According to DFT-HSE06, NaLaSSe (R3m) has a computed minimum vertical band gap of 3.679 eV and a hole effective mass (harmonic mean over directions) of 1.001 m_0.